At the r2SCAN+rVV10 level, a neutral Be atom on Ga's site in clean GaN(11-20) (1.14 nm² cell) (remark: this method missed its lab check; may include the trapping of the dopant's carrier) shows a segregation energy from the fifth atomic layer to the surface layer (negative if favourable) of -1.11 eV, an energy change on moving the solute from the fifth to the second atomic layer (negative if favourable) of -0.41 eV, an energy change on moving the solute from the fifth to the third atomic layer (negative if favourable) of -0.08 eV and an E_seg, L5 → L4 (negative if favorable) of -0.03 eV. At the ωB97M-V//r2SCAN+rVV10 level, a neutral As atom on N's site in clean GaN(11-20) surface (1.14 nm² cell) (remark: r2SCAN+rVV10 missed its lab check) shows a segregation energy from the fifth atomic layer to the surface layer (negative if favourable) of -3.53 eV, an energy change on moving the solute from the fifth to the second atomic layer (negative if favourable) of -0.53 eV, an energy change on moving the solute from the fifth to the third atomic layer (negative if favourable) of -0.31 eV and an E_seg, L5 → L4 (negative if favorable) of -0.07 eV. At the rev-vdW-DF2//r2SCAN+rVV10 level, a neutral P atom on N's site in clean GaN(11-20) surface (1.14 nm² cell) (remark: r2SCAN+rVV10 missed its lab check) shows a segregation energy from the fifth atomic layer to the surface layer (negative if favourable) of -2.53 eV, an energy change on moving the solute from the fifth to the second atomic layer (negative if favourable) of -0.39 eV, an energy change on moving the solute from the fifth to the third atomic layer (negative if favourable) of -0.23 eV and an E_seg, L5 → L4 (negative if favorable) of -0.06 eV. At the rev-vdW-DF2//r2SCAN+rVV10 level, a neutral Y atom on Ga's site in clean GaN(11-20) surface (1.14 nm² cell) (remark: r2SCAN+rVV10 missed its lab check) shows a segregation energy from the fifth atomic layer to the surface layer (negative if favourable) of -1.68 eV, an energy change on moving the solute from the fifth to the second atomic layer (negative if favourable) of -0.26 eV, an energy change on moving the solute from the fifth to the third atomic layer (negative if favourable) of -0.14 eV and an E_seg, L5 → L4 (negative if favorable) of 0.04 eV.